PBEsol ΔSCF on r²SCAN+rVV10 geometries run on hydroxylated α-Al₂O₃(0001) (15.3 bridging OH/nm²), Hf atom (in ClHf; bonded to Cl, and to 3 O of the surface) of the adsorbed product of the step O-H* + (O)2HfCl2* → (O)3HfCl* + HCl (earlier: HfCl4 binds at O-H and loses Cl as HCl, then the grafted group loses Cl as HCl to another O-H), coverage = 0.73/nm2 (remark: not checked against measurements; the product may have lower forms; less sure for a transition metal in a compound) finished: ΔEB(Hf 4f7/2) relative to Hf bound to 4 Cl in HfCl₄(g) = -4.02 eV
ωB97M-V//ωB97X-D3(BJ) run on gaseous Ru(CO)2, name: dicarbonylruthenium finished: spin multiplicity of the ground state = 1
HSE06 on r²SCAN geometries run on amorphous In-Ga-Zn oxide (In:Ga:Zn = 2:1:1), O atom (bonded to 3 In and 1 Ga; 2.75 Å from the defect) at an O vacancy holding one H (charge +1; as H on metal; the missing O was bonded to 1 In and 2 Ga; nearest metals Ga at 1.8 Å, In at 2.0 Å, Ga at 2.7 Å, Zn at 3.2 Å and In at 3.3 Å) (remark: such values missed their lab check; a learned potential made the glass) finished: ¹⁷O quadrupole coupling constant (C_Q) = -1.80 MHz
r²SCAN+rVV10 run on low-cristobalite SiO₂(101) with 4.9 single silanol groups per square nanometre, reaction Ru(chd)(CO)3 → Ru(chd)(CO)2* + CO (neutral ligand's displacement; chd = 1,3-cyclohexadiene), 1.63 nm² simulation cell finished: QTAIM (Bader) charge of the reacting O atom at the transition state = -1.43 e, QTAIM (Bader) charge of the reacting Ru atom at the transition state = 0.84 e, QTAIM (Bader) charge of the reacting C atom at the transition state = 1.14 e
scalar-relativistic MP2 run on two-atom system of uncharged V and Pb in free space, lowest state found, impact parameter b = 0, vs. Ecm (remark: not checked against measurements) finished: minimum internuclear distance at a collision energy of 300 eV = 0.893 Å, minimum internuclear distance at a collision energy of 1000 eV = 0.654 Å, minimum internuclear distance at a collision energy of 3000 eV = 0.4686 Å
r²SCAN-D4//ωB97X-D3(BJ) run on dissociative electron capture by In(O₂CH)₂ in the gas phase giving In(O₂CH) + O₂CH⁻ (remark: not checked against measurements) finished: Eth (thermochemical, 0 K) = -1.06 eV
DFT (PBEsol) run on a single F adatom on W(110) (remark: the same calculation in r2SCAN+rVV10 missed its lab check on barriers) finished: minimum activation energy for surface diffusion by hopping = 0.055 eV, hopping diffusion barrier along the second easiest direction = 0.153 eV
harmonic transition-state theory on optB88-vdW//rev-vdW-DF2 run on reaction Ru(C2H5)Cp(CO)2* → RuCp(CO)2* + C2H5* on Ru(0001) precovered with 1.3 (Cp) per nm², periodic surface cell of 1.59 square nanometres (remark: the same calculation in rev-vdW-DF2 missed its lab check on clean surfaces' barriers; may be too fast, as any rise to the separated fragments isn't counted) finished: log10 k_fwd (s⁻¹) at 200 °C = 8.2, log10 k_fwd (s⁻¹) at 300 °C = 8.9, log10 k_fwd (s⁻¹) at 400 °C = 9.5, log₁₀ of the reaction probability per gas-surface collision at 300 °C, without blocking by the layer = 0.0
HSE06 on r²SCAN geometries run on amorphous multicomponent oxide with In, Ga and Zn cations in a mole ratio of 1:1:2, O vacancy (charge +1; the missing O was bonded to 1 In, 1 Ga and 2 Zn; nearest metals Zn at 1.9 Å, Zn at 1.9 Å, In at 2.2 Å, Ga at 2.9 Å and Ga at 3.6 Å) (remark: not checked against measurements; a learned potential made the glass; it may ionize in a larger cell; this form is never the stable one in HSE06) finished: second-moment width √M2 of the full In, Ga and H ESR hyperfine envelope = 26.3 mT, overall ESR hyperfine broadening from In, Ga and H nuclei (standard deviation σ, single dominant nucleus excluded) = 15.1 mT, unpaired-spin participation ratio relative to the cell size (about 160 atoms) = 0.061
rev-vdW-DF2 with HSE06 band edges run on wurtzite GaN, point defect Re_{Ga}, using elemental reference phases for the atomic chemical potentials (remark: not checked against measurements) finished: formation energy with the Fermi level at midgap = 3.61 eV, thermodynamically stable charge state at EF = E_VBM + Eg/2 = 2 e
r²SCAN+rVV10 run on polar orthorhombic (Pca21) ZrO₂ with Ce on 9.38% of the cation sites, zero stress, single Zr₂₉Ce₃O₆₄ SQS, single domain, axis 1 ∥ long axis, axis 3 ∥ P (fluorite reference) (remark: not checked against measurements) finished: stiffness tensor element c44 = 83 GPa, stiffness tensor element c55 = 81 GPa, stiffness tensor element c66 = 115 GPa
rev-vdW-DF2 run on NH₂ adlayer on the Hf/N-terminated HfN(100) surface, periodic surface cell of 1.03 square nanometres (remark: lies above a mixture of thinner and denser layers in rev-vdW-DF2; the program warned about an electronic state) finished: WF at 3.9 per nm² = 2.73 eV, average QTAIM (Bader) charge per adsorbate at 3.9 nm⁻² = -0.64 e, WF at 5.8 per nm² = 2.73 eV, average QTAIM (Bader) charge per adsorbate at 5.8 nm⁻² = -0.63 e
DFT (r2SCAN) run on hexagonal MoC (space group P6̄m2), migration of the Co interstitial (remark: not checked against measurements) finished: in-plane migration barrier, (001) plane = 2.17 eV, upper-bound activation energy for migration in three dimensions = 4.17 eV, highest saddle-point energy along the Co diffusion path relative to bulk Co = 7.48 eV
detailed balance with unit sticking on optB88-vdW//rev-vdW-DF2 run on HN(CH3)2 adsorbed on Rh(111) (remark: the same calculation in rev-vdW-DF2 missed its lab check on binding energies) finished: log₁₀ of the desorption rate coefficient in s⁻¹ at 200 °C = 2.6, log₁₀ of the desorption rate coefficient in s⁻¹ at 300 °C = 5.0, log₁₀ of the desorption rate coefficient in s⁻¹ at 400 °C = 6.8
r²SCAN+rVV10 run on layered hexagonal Al₀.₆₇Sc₀.₃₃N with Ge donors on 12.5% of the cation sublattice and compensating metal-site vacancies on 4.17% of it, flat layers imposed, zero stress, one Al₂₄Sc₁₆Ge₆N₄₈ special quasirandom structure (SQS) (remark: not checked against measurements) finished: lattice parameter a = 3.438 Å, c = 4.312 Å
RPBE//r²SCAN+rVV10 run on initially bare bixbyite Y2O3(111), after replacing 4.6 O per nm² by 2 Cl each, reaction O(surface) + 2 HCl(g) → 2 Cl(surface) + H2O(g), 1.94 nm² cell (remark: not checked against measurements; a rebuilt layer, which a real surface needn't reach) finished: average ΔE of reaction over the coverage range from zero to the present coverage = -1.69 eV, avg. reaction energy, initial coverage 3.1 nm⁻², final coverage as stated = -0.56 eV
ωB97M-V//ωB97X-D3(BJ) run on gaseous V(SH)4, name: tetrakis(sulfanyl)vanadium finished: V 3d contribution to the orbital occupied by the extra electron at the optimized anion geometry = 74 %, S 3p contribution to the orbital occupied by the extra electron at the optimized anion geometry = 22 %, rms radius of the added electron's orbital at the anion equilibrium geometry = 1.5 Å
B3LYP-D4/C-PCM run on the second intermediate in the aqueous cleavage of the Si-O bond of SiF3-OPO(OH)2 (a cluster model of phosphosilicate glass) by HF2⁻, 3 further explicit waters, etchant at 1 mol/L, associative path; at this point: adduct finished: silicon–oxygen separation along the bond to the leaving group = 1.678 Å
r²SCAN with HSE06 band edges run on monoclinic InAl₇N₈ (space group Cm), point defect Ti_{Al}, ordered alloy, Wyckoff position 4b, coordinated by 4 N at an average distance of 1.90 Å (remark: this method missed its lab check on levels) finished: zero-phonon line energy E_ZPL for capture of a hole by the defect with charge 0 = 3.60 eV, structural relaxation energy after a defect of charge 0 captures a hole = 0.78 eV, mean phonon energy Eph for capture of a hole by the 0 charge state = 81 meV, lower-bound Huang-Rhys factor for capture of a hole by the defect with charge 0 = 9.6, classical hole capture barrier (q = 0) = 2.54 eV, spectral width of the emission at room temperature (h⁺ capture, initial q = 0) = 0.62 eV
DFT (r2SCAN) run on tetragonal Ru₂Al₃ (space group I4/mmm), migration of the O interstitial, highest-energy TS for 3D migration, O coordination: 3 Al + 2 Ru finished: partial charge on oxygen from Bader analysis = -1.54 e, O Bader volume = 9.6 Å³
DFT (r2SCAN) run on InGaZnO₄ (amorphous, quench rate = 270 K/ps), O atom (bonded to 2 Ga and 1 Zn; 2.78 Å from the defect) at an O vacancy holding one H (charge +1; as H on metal; the missing O was bonded to 1 Ga and 3 Zn; nearest metals Ga at 1.8 Å, Zn at 2.1 Å, Zn at 2.3 Å, Zn at 2.8 Å and Zn at 2.9 Å) (remark: not checked against measurements; a learned potential made the glass; without the cell's charged background, about 0.2 eV higher per unit of positive charge; with the core hole its sign may differ) finished: initial-state O 1s binding energy relative to the average for oxygen in the defect-free film = 0.12 eV, initial-state chemical shift of the O 1s XPS binding energy from the same atom's defect-free value = 0.05 eV
ωB97M-V/C-PCM//B3LYP-D4 run on aqueous cleavage of the Si-Br bond of Si(SiH3)3-Br (a cluster model of silicon after a halogen's etch) by HO2⁻ (keeping its O-O bond), associative pathway, 3 additional explicit waters, etchant concentration 1 mol/L (remark: this method missed its lab check; the change with temperature is unreliable; rough, as its top isn't a saddle) finished: lg(k/s⁻¹) per bond from Eyring theory at 80 °C and c(etchant) = 1 mol/L = 7.4
DFT (r2SCAN) run on amorphous In-Ga-Zn oxide (In:Ga:Zn = 4:1:1), In atom (bonded to 5 O; 3.87 Å from the defect) at an O vacancy (charge 0; the missing O was bonded to 3 In and 1 Zn; nearest metals In at 1.9 Å, In at 2.0 Å, In at 2.4 Å, Zn at 2.7 Å and Ga at 3.6 Å) (remark: not checked against measurements; a learned potential made the glass; it may ionize in a larger cell; with the core hole its sign may differ) finished: initial-state In 1s binding energy relative to the average for indium in the defect-free film = 0.01 eV, initial-state chemical shift of the In 1s XPS binding energy from the same atom's defect-free value = -0.09 eV
DFT (r2SCAN) run on chlorine at the symmetric [1̄11] tilt boundary Σ7 (321) of fcc copper, sitting substitutionally on Cu positions, solute excess counted as 4.18 solute atoms per nm² (remark: the solute changed the boundary's structure) finished: shortest Cl–Cu interatomic distance = 2.31 Å, Q_Bader of solute Cl = -0.61 e, expansion normal to the boundary relative to the clean boundary = 0.51 Å